Simulation summary

CoPtCu2 (space group I4/mmm); PBEsol+SOC; density of states N(E) averaged over approximately EF ± 0.2 eV 1.423 states/eV per atom; maximum site-projected spin moment 1.727 μB; maximum absolute m_orb over all atomic sites 0.079 μB
ZrNiSi(1 0 0) slab (space group Imm2), 3.9 Å film; LDA; density of states N(E) averaged over approximately EF ± 0.2 eV 1.134 states/eV per atom
TiTaO4 (space group P2/c), (001) surface, 7.5 Å film; r²SCAN; density of states N(E) averaged over approximately EF ± 0.2 eV 0.299 states/eV per atom; spin polarisation of the electronic states near the Fermi level 99.55 %; maximum site-projected spin moment 0.865 μB
Ta5Cr (space group Cmmm); GGA-PBEsol; density of states N(E) averaged over approximately EF ± 0.2 eV 1.190 states/eV per atom; G_Hill 55.50 GPa; isotropic Young's modulus in the Voigt–Reuss–Hill (VRH) scheme 153.1 GPa; polycrystalline Poisson's ratio ν (Hill average) 0.380; polycrystalline longitudinal sound velocity 4.237 km s⁻¹; polycrystalline transverse sound velocity 1.867 km s⁻¹
YRhBi2(1 0 0) slab (space group P4/nmm), 6.8 Å film; BEEF-vdW; density of states N(E) averaged over approximately EF ± 0.2 eV 0.445 states/eV per atom
La4As2TeS(1 1 0) slab (space group Imma), 15.3 Å film; HISS; density of states N(E) averaged over approximately EF ± 0.2 eV 0.380 states/eV per atom
HfTiMo2N4(0 1 0) slab (space group C2/m), 5.8 Å film; r²SCAN; density of states N(E) averaged over approximately EF ± 0.2 eV 0.400 states/eV per atom
Ti6MoCu(1 0 0) slab (space group I4/mmm), 10.7 Å film; GGA-PBEsol; density of states N(E) averaged over approximately EF ± 0.2 eV 1.198 states/eV per atom
TiSi (space group Cmcm), (010) surface, 14.0 Å film; r²SCAN; density of states N(E) averaged over approximately EF ± 0.2 eV 0.744 states/eV per atom
BaMg2Ge2, (100) slab, about 9 Å thick, with Al for the outermost Mg; GGA-PBEsol; density of states N(E) averaged over approximately EF ± 0.2 eV 0.461 states/eV per atom
Ba2SrMg(1 1 0) slab (space group P4mm), 6.0 Å film; LDA; density of states N(E) averaged over approximately EF ± 0.2 eV 0.874 states/eV per atom
MgPt2Zn2Ga2(11-20) slab (space group R-3m), 4.3 Å film; HSE; density of states N(E) averaged over approximately EF ± 0.2 eV 0.398 states/eV per atom
PdSnSe2 (space group R-3m), (11-20) surface, 3.9 Å film; SCAN+rVV10; density of states N(E) averaged over approximately EF ± 0.2 eV 0.430 states/eV per atom
MgY4Te5(1 0 0) slab (space group I4/m), 9.6 Å film; LDA; density of states N(E) averaged over approximately EF ± 0.2 eV 0.585 states/eV per atom
PdAuAg4(0 1 0) slab (space group C2/m), 6.1 Å film; GGA-PBEsol (remark: doubtful); density of states N(E) averaged over approximately EF ± 0.2 eV 0.296 states/eV per atom
Mo2Co3Si4(0 1 0) slab (space group Imm2), 11.6 Å film; GGA-PBEsol; density of states N(E) averaged over approximately EF ± 0.2 eV 0.408 states/eV per atom